Computed values

Formula  Symmetry  System  expt.  Functional  Result
CaMnF6  R-3  +1.5% biaxial strain in the (0001) plane, other dimensions held  -  HSE06 hybrid DFT  average nearest-neighbor distance 1.858 Å; minimum distance from F to its nearest neighbors 1.800 Å; d_max from F to its first coordination shell 1.800 Å
HfSi2W  P2_1/m  -  -  optB88-vdW  enthalpy of formation -0.3 eV/atom
AgGaZr  I4mm  -  -  DFT (PBEsol)  enthalpy of formation -0.3 eV/atom
Rb2TiCl6 (rubidium hexachlorotitanate)  P-3m1  -  Rb2TiCl6 (Fm-3m): formation enthalpy -1767 kJ/mol, or -2.035 eV/atom  PET-OMat-S (machine-learned potential)  enthalpy of formation -2.0 eV/atom